Simulation summary

| Compound | Space group | Case | Method | Result |
|---|---|---|---|---|
| delta-Al<sub>3</sub>Pd<sub>2</sub> | - | (11-20) biaxial strain, ε<sub>∥</sub> = +2%, ε<sub>⊥</sub> = 0 | LDA (VWN) | electronic DOS in a window of about ±0.2 eV centered on the Fermi energy 0.242 states/eV per atom |
| Al<sub>2</sub>Ir<sub>2</sub>La | I4/mmm, #139 | - | r2SCAN | electronic DOS in a window of about ±0.2 eV centered on the Fermi energy 0.490 states/eV per atom; Drude plasma energy ħω_p averaged over directions 4.470 eV; bare in-plane plasma frequency ω<sub>p</sub>,ab 3.564 eV; unscreened plasma frequency along c 5.876 eV; ρ<sub>0λ</sub> averaged over transport directions 14.56 10⁻¹⁶ Ω m²; resistivity–mean free path product in the basal plane 22.27 10⁻¹⁶ Ω m² |
| PdNiSn4 | R-3m | - | PBEsol | electronic DOS in a window of about ±0.2 eV centered on the Fermi energy 0.395 states/eV per atom; G<sub>H</sub> 28.83 GPa; aggregate Young's modulus Y (VRH) 78.47 GPa; c<sub>11</sub> 129.7 GPa; c<sub>12</sub> 75.48 GPa; c<sub>13</sub> 76.65 GPa |
| ordered TiTa<sub>0.5</sub>Nb<sub>1.5</sub> | P3m1, #156 | in the unit cell of Ti<sub>2</sub>TaW<sub>3</sub> | LDA | electronic DOS in a window of about ±0.2 eV centered on the Fermi energy 1.387 states/eV per atom |